With r²SCAN with half a core hole, we obtain for an O atom (neighbours Ga at 1.89 Å (which has 5 O), Ga at 1.93 Å (5 O), In at 2.05 Å (5 O)) in amorphous In-Ga oxide (In:Ga = 1:5) (defect-free, quenched sample 3, rearranged to a lower form, 1 eV broadening, energy scale calibrated to ZnO's measured peak) (remark: not checked against measurements; a learned potential made the glass) an O K-edge XANES peak height (absolute cross section, peak 1 of 3) of 1.04 Mb, a peak absorption cross section at the oxygen K edge (2nd peak out of 3) of 1.19 Mb and an absolute height of the 3rd of 3 oxygen K-edge absorption peaks of 0.86 Mb. With r²SCAN with a full core hole, we obtain for an O atom (neighbours Ga at 1.94 Å (which has 4 O), Zn at 2.00 Å (5 O), Zn at 2.03 Å (4 O), In at 2.17 Å (5 O); 2.52 Å from the defect) at an O vacancy (charge +2; the missing O was bonded to 1 In, 1 Ga and 2 Zn; nearest metals Ga at 2.2 Å, Zn at 2.2 Å, Zn at 2.3 Å, In at 2.5 Å and Zn at 2.9 Å) in amorphous In-Ga-Zn oxide (In:Ga:Zn = 1:3:6) (1 eV broadening, energy scale calibrated to ZnO's measured peak) (remark: not checked against measurements; a learned potential made the glass) an O K-edge XANES peak height (absolute cross section, peak 1 of 3) of 1.02 Mb, a peak absorption cross section at the oxygen K edge (2nd peak out of 3) of 1.03 Mb and an absolute height of the 3rd of 3 oxygen K-edge absorption peaks of 0.41 Mb. Calculations on an O atom (neighbours Ga at 1.86 Å (which has 5 O), Ga at 1.89 Å (5 O), In at 2.11 Å (5 O)) in a-In–Ga–Zn–O with cation ratio In:Ga:Zn = 1:4:1 (defect-free, quenched sample 7, 1 eV broadening, energy scale calibrated to ZnO's measured peak) with LAK with a full core hole on r²SCAN geometries (remark: not checked against measurements; a learned potential made the glass) yield an O K-edge XANES peak height (absolute cross section, peak 1 of 2) of 1.24 Mb and a peak absorption cross section at the oxygen K edge (2nd peak out of 2) of 0.65 Mb. With LAK with a full core hole on r²SCAN geometries, we obtain for an O atom (neighbours Ga at 1.81 Å (which has 4 O), Zn at 1.92 Å (4 O), Zn at 1.94 Å (4 O)) in non-crystalline Ga-Zn oxide of metal composition Ga:Zn = 1:2 (defect-free, quenched sample 1, 1 eV broadening, energy scale calibrated to ZnO's measured peak) (remark: not checked against measurements; a learned potential made the glass) an O K-edge XANES peak height (absolute cross section, peak 1 of 4) of 0.88 Mb, a peak absorption cross section at the oxygen K edge (2nd peak out of 4) of 0.86 Mb, an absolute height of the 3rd of 4 oxygen K-edge absorption peaks of 0.83 Mb and a σ_abs at the 4th of 4 O K-edge maxima of 0.60 Mb. With LAK with a full core hole on r²SCAN geometries, we obtain for an O atom (neighbours Ga at 1.79 Å (which has 4 O), Ga at 1.81 Å (5 O), Zn at 2.03 Å (4 O)) in non-crystalline Ga-Zn oxide of metal composition Ga:Zn = 1:1 (defect-free, quenched sample 3, 1 eV broadening, energy scale calibrated to ZnO's measured peak) (remark: not checked against measurements; a learned potential made the glass) an O K-edge XANES peak height (absolute cross section, peak 1 of 2) of 1.02 Mb and a peak absorption cross section at the oxygen K edge (2nd peak out of 2) of 0.58 Mb. With r²SCAN with half a core hole, we obtain for an O atom (neighbours Ga at 1.80 Å (which has 4 O), Ga at 1.86 Å (4 O), In at 2.22 Å (5 O)) in non-crystalline In-Ga oxide of metal composition In:Ga = 1:2 (defect-free, quenched sample 8, 1 eV broadening, energy scale calibrated to ZnO's measured peak) (remark: not checked against measurements; a learned potential made the glass) an O K-edge XANES peak height (absolute cross section, peak 1 of 2) of 0.83 Mb and a peak absorption cross section at the oxygen K edge (2nd peak out of 2) of 1.27 Mb. With r²SCAN with half a core hole, we obtain for an O atom (neighbours Ga at 2.00 Å (which has 5 O), In at 2.11 Å (6 O), In at 2.16 Å (6 O), In at 2.21 Å (5 O)) in non-crystalline In-Ga oxide of metal composition In:Ga = 2:1 (defect-free, quenched sample 7, 1 eV broadening, energy scale calibrated to ZnO's measured peak) (remark: not checked against measurements; a learned potential made the glass) an O K-edge XANES peak height (absolute cross section, peak 1 of 3) of 0.97 Mb, a peak absorption cross section at the oxygen K edge (2nd peak out of 3) of 0.80 Mb and an absolute height of the 3rd of 3 oxygen K-edge absorption peaks of 1.02 Mb. With r²SCAN with a full core hole, we obtain for an O atom (neighbours Ga at 1.81 Å (which has 4 O), Ga at 1.86 Å (4 O), In at 2.12 Å (6 O); 2.06 Å from the defect) at an O vacancy (charge +2; the missing O was bonded to 1 In and 2 Ga; nearest metals Ga at 2.3 Å, Ga at 2.4 Å, In at 2.6 Å, Zn at 2.8 Å and Ga at 3.1 Å) in amorphous In-Ga-Zn oxide (In:Ga:Zn = 2:3:1) (1 eV broadening, energy scale calibrated to ZnO's measured peak) (remark: not checked against measurements; a learned potential made the glass; includes a lasting rearrangement of the glass) an O K-edge XANES peak height (absolute cross section, peak 1 of 3) of 1.46 Mb, a peak absorption cross section at the oxygen K edge (2nd peak out of 3) of 0.65 Mb and an absolute height of the 3rd of 3 oxygen K-edge absorption peaks of 0.42 Mb.